DFT results

1. InTi4Te8 (R-3m, No. 166): r²SCAN+rVV10 elastic constant (C11) 74.2 GPa, elastic constant (C12) 14.5 GPa, elastic constant (C13) 11.7 GPa, elastic constant (C33) 27.3 GPa, elastic constant (C44) 17.0 GPa, elastic constant (C14) -6.5 GPa
2. RuTeSe (P2_13, No. 198): DFT (r2SCAN) elastic constant (C11) 288 GPa, elastic constant (C12) 52.0 GPa, elastic constant (C44) 75.6 GPa
3. Ag5AuF4 (Cm, No. 8): DFT (r2SCAN) elastic constant (C11) 137 GPa, elastic constant (C12) 89.0 GPa, elastic constant (C13) 56.5 GPa, elastic constant (C22) 101 GPa, elastic constant (C23) 52.9 GPa, elastic constant (C33) 93.7 GPa
4. gallium sesquitelluride (Cc, No. 9): r²SCAN+rVV10 elastic constant (C11) 62.6 GPa, elastic constant (C12) 18.5 GPa, elastic constant (C13) 13.4 GPa, elastic constant (C22) 53.2 GPa, elastic constant (C23) 12.1 GPa, elastic constant (C33) 76.1 GPa
5. CuC10N2H6I4Cl2 (P-1, No. 2): r²SCAN+rVV10 elastic constant (C24) 4.3 GPa, elastic constant (C25) -1.3 GPa, elastic constant (C26) -0.7 GPa, elastic constant (C34) 3.1 GPa, elastic constant (C35) -6.0 GPa, elastic constant (C36) -3.6 GPa
6. HfGa (Pbcm, No. 57): DFT (r2SCAN) elastic constant (C44) 88.5 GPa, elastic constant (C55) 77.2 GPa, elastic constant (C66) 88.0 GPa
7. Sr2SnSe3 (Immm): r²SCAN+rVV10 elastic constant (C11) 84.6 GPa, elastic constant (C12) 14.6 GPa, elastic constant (C13) 46.2 GPa, elastic constant (C22) 121 GPa, elastic constant (C23) 15.0 GPa, elastic constant (C33) 86.6 GPa
8. Cu8Ga2Al (C2/m, No. 12): DFT (r2SCAN) elastic constant (C44) 92.1 GPa, elastic constant (C55) 30.5 GPa, elastic constant (C66) 86.3 GPa, elastic constant (C15) -17.7 GPa, elastic constant (C25) -2.1 GPa, elastic constant (C35) 19.1 GPa